First-principles data

Formula	Space group	Method	Result
RbGa3Te4	Cm	r²SCAN+rVV10	E_form -0.59 eV per atom
MgCN2	#166	r²SCAN	total magnetic moment per atom 0.00 Bohr magnetons per atom